Calculated properties

r2SCAN+rVV10 run on GeVTe6 (C2/m) finished: band centre from the valence band top (filled shells, Te 5s) = -11.38 eV, electrons per atom (filled shells, Te 5p) = 4.1, band centre from the valence band top (filled shells, Te 5p) = -3.09 eV
r2SCAN+rVV10 run on C2H10Ce2F10N2 (C2/c) finished: nearest neighbours (N–H) = 1.03 Å, nearest neighbours (H–C) = 1.09 Å, nearest neighbours (H–F) = 1.68 Å, nearest neighbours (Ce–F) = 2.20 Å
r²SCAN run on Co1 Nb1 Pt1 Rh1 (Pmmm) finished: electrons per atom (filled shells, Pt 5d) = 8.8, band centre from the Fermi level (filled shells, Pt 5d) = -4.40 eV
r²SCAN run on Mg1 Ni5 Ti4 (P4/mmm) finished: permittivity at 633 nm (ε1) = 5.6, permittivity at 633 nm (ε2) = 8.9